formula; space group; system; theory; remark; result
SrNi2In2; C2/m, no. 12; (001) surface plane, 9.6 Å slab; r²SCAN; doubtful; DOS within ~0.2 eV of EF 0.753 states/eV per atom
Co2Ni2GeSi3; Fmm2, no. 42; -; HSE06; -; "DOS within ~0.2 eV of EF 0.148 states/eV per atom; spin polarisation in the vicinity of the Fermi level -28.80 %; max. atomic spin moment ms 0.806 Bohr magnetons"
LuB2C; Pbam; (100) surface, 13.3 Å film; r2SCAN+D4; -; DOS within ~0.2 eV of EF 0.181 states/eV per atom
Nb2AsP; Imm2; (010) surface, 10.2 Å film; r²SCAN; -; DOS within ~0.2 eV of EF 0.549 states/eV per atom
MgPtNiAl; F-43m, no. 216; (110) surface plane, 8.5 Å slab; r2SCAN+rVV10; -; DOS within ~0.2 eV of EF 0.376 states/eV per atom
BaFe2Se4; I4/m, no. 87; -; vdW-DF-cx; "not the ground state; doubtful"; DOS within ~0.2 eV of EF 0.831 states/eV per atom
MgPtIn; -; (110) slab, ≈11 Å thick, In → Cd substitution at the outermost In sites; r²SCAN; -; DOS within ~0.2 eV of EF 0.426 states/eV per atom
SrNi2Sb2; P4/nmm, no. 129; -; MGGAC; -; DOS within ~0.2 eV of EF 0.597 states/eV per atom